bilayer of α-In2Se3-type In2S3 (fourfold side down) in AbBcA CbBaC stacking, stacking listed bottom to top, anions in uppercase; HSE06-D3(BJ) on r²SCAN+rVV10 geometries (remark: not checked against measurements; a layer's own planes slip at some shifts, so it may keep its form only by symmetry; sensitive to the layer spacing, which this method didn't relax); energy relative to AbBcA BaAcB stacking 0.11 meV per unit cell